ordered Hf0.5Ti0.5S2 [Imma] by SG4 (remark: doubtful: the cell and its end members may not have kept one structure) → energy relative to the composition-weighted average of TiS2 and HfS2 in their Fd-3m forms 12.80 meV/atom